DFT results

Cs2Ge5 (space group P63/mmc) by r2SCAN → E_f -0.13 eV per atom